Computed values

HgMgTe₃Zn in P3m1, neutral Te_Zn defect, supercell of 24 atoms by PBEsol → calculated electronic gap between occupied and empty levels 0.143 eV
FeTe₂Zr₆ in P-62m by PBEsol → volume per atom 20.5 Å3/atom
Be₂Cd₃S₄Te in I-4m2, (100) face, d_slab = 3.9 Å by PET-OMAD-S (machine-learned potential) → specific surface energy 0.30 J m⁻²
CoNiSi₄ in R-3m, (11-20) face, d_slab = 3.8 Å by PBEsol → specific surface energy 1.74 J m⁻²
lithium indium telluride in P3m1, (11-20) face, d_slab = 6.8 Å by PET-MAD-S 1.6 (machine-learned potential) → specific surface energy 0.27 J m⁻²
gallium phosphate in I-4, (100) face, d_slab = 4.9 Å by PBE → electron affinity χ 5.12 eV
ditantalum silicide in I4/mcm, (101) face, d_slab = 3.9 Å by PBE → density of states N(E) averaged over approximately EF ± 0.2 eV 0.872 states/eV per atom
indium arsenide, (110) thin film, ~9 Å thick by PBE → ionization potential (IP) 4.89 eV
CN₃Ti₄ in R-3m, (11-20) face, d_slab = 7.5 Å by PBE → average nearest-neighbour interatomic distance 2.036 angstrom, film thickness (nucleus to nucleus) 6.123 angstrom, minimum distance between any two atoms 1.977 angstrom
GeI₈Sn₃ in R-3m by rVV10 → heat of formation -0.84 eV/atom
CrCl3 in C2/m, sheet, 2 layers by vdW-DF → ionization potential (IP) 6.90 eV
germanium, (111) face, d_slab = 13.1 Å, hydrogen termination by r2SCAN → electron affinity χ 3.92 eV
Cd₂S₈SeTeZn₈ in Pm by PBEsol → directionally averaged hole effective mass (harmonic mean) 0.314 m0, enthalpy of mixing ΔH_mix from the R3m end members CdZn₄S₄Te and CdZn₄S₄Se 0.489 meV per atom
lanthanum dititanate in Cmc2₁, Sc_Ti defect (site 2 of 2), 1 in every 8 substituted by PBEsol → substitution energy E_sub 1.89 eV
WC-type tantalum nitride, (11-20) face, d_slab = 7.3 Å by r2SCAN → work function Φ 4.57 eV; vs expt.: TaN (phase not stated): work function = 4.3 eV (film, approximate, gate metal)
silver nitrite in Imm2, 2D sheet, 3-layer stack by PBE+D3(BJ) → cleavage energy 0.38 J m⁻²
GeSiW in Amm2, neutral W_Ge defect (next to 2 Ge, 3 Si and 5 W), supercell of 24 atoms by PBEsol → density of states N(E) averaged over approximately EF ± 0.4 eV 0.311 states/eV per atom
Ga4Al2As5Sb in P3m1, neutral As interstitial, 36-atom cell, from the pure elements by PET-OMat-S (machine-learned potential) → defect formation energy 2.02 eV
chalcopyrite copper indium sulfide, (110) face, d_slab = 7.8 Å by r2SCAN → electron affinity χ 4.23 eV; vs expt.: CuInS2 (chalcopyrite, I-42d): electron affinity = 4.04 eV
AsGa₆P₃Sb₂ in C2 by PBEsol (remark: doubtful: it includes the strain energy of another functional's geometry) → heat of formation -0.24 eV/atom
Hf₃S₃Se₂Te in C2/m by PBE+D3(BJ) → density 7.128 g/cm^3, average nearest-neighbour interatomic distance 2.620 angstrom, lattice parameter a 6.367 angstrom, lattice parameter b 11.03 angstrom, lattice constant c 12.18 angstrom, β (conventional cell) 90.05 deg
CuSn₄ in Ccce by PET-OMAD-S (machine-learned potential) → Voigt–Reuss–Hill shear modulus 11.29 GPa, VRH Young's modulus 31.74 GPa, Poisson's ratio (Hill) 0.406, longitudinal wave velocity of the polycrystalline aggregate 3.043 km/s, vt (polycrystal) 1.212 km/s, elastic Debye temperature θD 143.2 K
Sn3ZnO4 in Pmm2 by PBE+D3(BJ) → directionally averaged hole effective mass (harmonic mean) 0.678 m0, Voigt–Reuss–Hill shear modulus 19.07 GPa, VRH Young's modulus 47.77 GPa
Li4NH in I41/a, (001) surface, 7.4 Å film by r2SCAN → calculated minimum direct energy gap 1.458 eV